F6 Ge1 Zr1 (#67); HLE16 (remark: doubtful); hole mass (harmonic mean over directions) 2.164 m_e
Ge6 Si5 Sn1 (#21); r2SCAN; hole mass (harmonic mean over directions) 0.143 m_e
Ga1 Ru1 U1 (#189), +2.25% strain along [0001], no Poisson relaxation; PET-OMat-S (machine-learned potential); energy relative to the unstrained cell 6.416 meV/atom; uniaxial stress, positive in tension 4.952 GPa
Kr (Im-3m); r²SCAN+D3(BJ) (remark: doubtful: two programs disagree under rVV10); volume 47.5 Å³ per atom
Ba1 La1 N5 Ti2 (#123); SevenNet-l3i5 (machine-learned potential); lowest optical phonon at the zone centre (negative if imaginary) 95.41 cm⁻¹
Ti3Rh2Cu2Al (Pmm2), +0.8% biaxial strain in the (001) plane; PBEsol; density of states within about 0.2 eV of the Fermi level 0.903 states/eV per atom; energy relative to the unstrained cell 0.248 meV/atom; mean in-plane stress, positive in tension 0.443 GPa
scheelite-type BaMoO4, -1.5% [100] uniaxial strain; r2SCAN; hole mass (harmonic mean over directions) 3.124 m_e; energy relative to the unstrained cell 0.686 meV/atom; uniaxial stress, positive in tension -0.754 GPa
Ca2 Ir1 Ni3 P4 (#115), P = 4 GPa; r2SCAN; change in volume -2.715 %
Cs1 Se2 Ti1 (#15), -1% equibiaxial strain in (100); HSE06; longest distance from Cs to its first shell of neighbours 3.972 Å; strain normal to the (100) plane 0.880 %
ordered GeS0.25Te0.75 (#160), +1% equibiaxial strain in (0001); HSE06; lattice constant a 8.279 Å; lattice constant c 10.72 Å; density 5.524 g/cm³; mean distance to the nearest neighbour 2.633 Å; shortest distance from Ge to its first shell of neighbours 2.458 Å; longest distance from Ge to its first shell of neighbours 3.180 Å
Lu2 N4 Ta1 Zr1 (#10); SevenNet-0 (machine-learned potential); lowest optical phonon at the zone centre (negative if imaginary) 91.14 cm⁻¹
Ba2 H2 Se1 (#139), -0.8% [100] uniaxial strain; r2SCAN; mean electron mass 0.50 electron masses